Simulation summary

Q: What does GGA-PBE give for a gallium-for-nickel substitution in NiO in R-3m (1 in 14)?
A: The energy of substitution is -1.29 eV.

Q: What does GGA-PBEsol give for a gold-for-platinum substitution (5-fold site) in MoPt2Si3 in Pmc2_1 (1 in 8) (remark: doubtful: it includes the strain energy of another functional's geometry)?
A: The energy of substitution is 1.60 eV.

Task: estimate the PBE+D3 result for a tin-for-silicon substitution in O2Si in P6_322 (1 in 12).
Answer: energy of substitution 4.68 eV

Task: estimate the GGA-PBE result for S substituting for Br in Rb3Cl2Br in P-6m2 (1 in 4).
Answer: energy of substitution 3.10 eV

Q: What does r2SCAN+D3(BJ) give for P substituting for S (next to 3 W) in WVS2Se2 in P3m1 (1 in 8)?
A: The energy of substitution is 1.83 eV.

Q: What does PET-OMat-S (machine-learned potential) give for a boron-for-carbon substitution (next to 4 Si) in C2GeSi2Sn in P3m1 (1 in 8)?
A: The energy of substitution is -0.67 eV.

Q: What does revPBE+D3(BJ) give for Au substituting for Hg in a sheet of HgSO4 (1 in 4) (remark: doubtful: it includes the strain energy of another functional's geometry)?
A: The energy of substitution is 2.35 eV.

Task: estimate the MACE-MPA-0 (machine-learned potential) result for Hf substituting for Ti (site 3 of 3) in Ti3Ta3Al2C4 in P3m1 (1 in 12).
Answer: energy of substitution 0.11 eV

Task: estimate the optB88-vdW result for Ti substituting for La in 2H-LaBr2 in P63/mmc (1 in 8) (remark: doubtful: it includes the strain energy of another functional's geometry).
Answer: energy of substitution 1.86 eV

Q: What does GGA-PBE give for a tantalum-for-molybdenum substitution in MoN2W in P6_3/mmc (1 in 8)?
A: The energy of substitution is -1.22 eV.

Q: What does PET-OMat-S (machine-learned potential) give for an yttrium-for-tantalum substitution in MoS4Ta in P-6m2 (1 in 4) (remark: doubtful: it includes the strain energy of another functional's geometry)?
A: The energy of substitution is 0.39 eV.

Q: What does GGA-PBE give for Zn substituting for Ga (site 2 of 2) in BaGa2 in P4/nmm (1 in 16) (remark: doubtful: it includes the strain energy of another functional's geometry)?
A: The energy of substitution is 0.56 eV.

Task: estimate the GGA-PBE result for an aluminum-for-zinc substitution (site 2 of 6) in S5SeZn6 in P3m1 (1 in 18).
Answer: energy of substitution 0.93 eV

Q: What does GGA-PBE give for Al substituting for Si in Ge3SiO8 in C2/m (1 in 4) (remark: doubtful: it includes the strain energy of another functional's geometry)?
A: The energy of substitution is 0.50 eV.

Task: estimate the PET-OMat-S (machine-learned potential) result for an indium-for-mercury substitution (next to 3 Sb) in BiHg2K2Sb in P-6m2 (1 in 8).
Answer: energy of substitution 0.22 eV

Task: estimate the PET-OMat-S+D3(BJ) (machine-learned potential) result for an arsenic-for-sulfur substitution (site 1 of 3) in HfS3SeZr in P3m1 (1 in 12).
Answer: energy of substitution 2.83 eV